rhombohedral Na2GeB3 (R-3m, no. 166)
functional: r2SCAN+rVV10
volume: 14.9 Å^3/atom